First-principles data

C14H6Ag2N2NiO10 (space group P-1) by HSE => calculated band gap 3.37 eV
Mg5AgIn (space group P4/mmm) by r²SCAN => calculated band gap 0.00 eV